DFT results

Au(100) contact to Rh2S3(100) / r2SCAN+rVV10 with HSE06 band edges (remark: this method failed a lab check: a barrier's change between two metals on one substrate) / n-type Schottky barrier height 0.555 eV / p-type Schottky barrier height 0.590 eV
WC(11-20) contact to Ag2BaS2(0001), coincidence cell 2 / r2SCAN+rVV10 with HSE06 band edges (remark: this method failed a lab check: a barrier's change between two metals on one substrate) / n-type Schottky barrier height 0.0730 eV / p-type Schottky barrier height 1.91 eV
cubic NbN(100) contact to Ga2Se3(010) / r2SCAN+rVV10 with HSE06 band edges (remark: this method failed a lab check: a barrier's change between two metals on one substrate) / n-type Schottky barrier height 1.13 eV / p-type Schottky barrier height 0.927 eV
CuAl(001) contact to Ar(110) / r2SCAN+rVV10 with HSE06 band edges (remark: this method failed a lab check: a barrier's change between two metals on one substrate) / n-type Schottky barrier height 3.73 eV / p-type Schottky barrier height 6.68 eV